DFT results

At the r2SCAN meta-GGA level, NbWO4 in Pmn21 (+1.5% shear strain between [100] and [001]) shows a mean nearest-neighbour (NN) spacing of 1.985 Å, a minimum first-shell distance around O of 1.962 Å and a maximum first-shell bond length around oxygen of 2.080 Å. At the PBEsol+D3(BJ) level, tetragonal tin monophosphide (-3% biaxial strain in the (001) plane, other dimensions held) shows a theoretical bandgap of 0.0 eV.